With DFT-r2SCAN, we obtain for Sn3In2Rh6B2 [P-62m, No. 189] (remark: metallic, and in good metals electrons carry most of the heat) a B/G ratio of 2.10, a longitudinal wave velocity of 5.20 km/s, a shear wave velocity of 2.80 km/s, an average sound speed v_avg of 3.13 km/s, a T_Debye of 368 K and a minimal lattice thermal conductivity (k_min) of 0.94 W m⁻¹ K⁻¹.